Calculated properties

With DFT-PBE, we obtain for ReBe2 in Fd-3m a formation energy of -0.36 eV per atom.

Calculations on Pd3Ni9Ti4 in P-3m1 with DFT (r2SCAN) yield a formation energy of -0.46 eV per atom.